Simulation summary

## LaScSe2 in P4/mmm
HSE06 results
C13: 23.75 GPa
C33: 185.6 GPa
C44: 11.15 GPa
Poisson's ratio νH in the Hill approximation: 0.338

## In3Al2P4Bi in R3m
PET-MAD-S 1.6 (machine-learned potential) results
remark: without LO-TO splitting
highest Γ-point phonon frequency: 422 cm⁻¹

## Rb2LuScS4 in P-3m1
PET-MAD-S 1.6 (machine-learned potential) results
ΔEf: -2.09 eV/atom

## ordered AgGaS0.5Te1.5 in C2
r2SCAN results
lowest optical-branch frequency at the BZ center (negative for an imaginary mode): 27.46 cm⁻¹

## Sr2CuS3 in Immm, lattice parameters set to Ba2CuS3 values
r2SCAN results
remark: without LO-TO splitting
highest Γ-point phonon frequency: 261 cm⁻¹

## SrCu4Sb2 in R-3m
HSE12s results
cell volume per atom: 20.1 Å3/atom

## Co3Ag2Sn in C2/m
rev-vdW-DF2 results
net magnetic moment μ: 0.80 μB/atom

## Ti5Rh3 in P4/mmm
PBEsol results
ΔEf: -0.66 eV/atom

## CuAl2-type Ta2Ni in I4/mcm
HSE06 results
lowest optical-branch frequency at the BZ center (negative for an imaginary mode): 62.74 cm⁻¹

## Hf2OSe in R3m
MACE-MPA-0 (machine-learned potential) results
C44: 53.59 GPa
Poisson's ratio νH in the Hill approximation: 0.359
longitudinal sound velocity vl (polycrystalline): 4.352 km/s
polycrystalline shear wave velocity: 2.040 km/s
θD from the mean sound velocity: 274.9 K

## Na2NiZnO4 in P2/m, -2.4% axial strain in the [100] direction
HSE06 results
strain energy: 3.954 meV atom⁻¹
axial stress under uniaxial loading (tensile positive): -5.330 GPa

## PtCuAl2 in P-6m2
MACE-MPA-0 (machine-learned potential) results
C44: 56.89 GPa
Poisson's ratio νH in the Hill approximation: 0.349
longitudinal sound velocity vl (polycrystalline): 4.502 km/s
polycrystalline shear wave velocity: 2.170 km/s
θD from the mean sound velocity: 297.3 K

## HfTiSe3S in C2
r2SCAN+rVV10 results
theoretical band gap: 0.24 eV

## BaCa8P6 in R-3
PBEsol results
⟨ε∞⟩: 7.305
directionally averaged long-wavelength refractive index: 2.703

## ordered RbKSe0.5S0.5 in Pmn21, under biaxial strain of -0.5% in the (010) plane
r2SCAN results
cell volume per atom: 34.1 Å3/atom

## KZn4Sb3 in P4/mmm
r2SCAN results
ΔEf: -0.21 eV/atom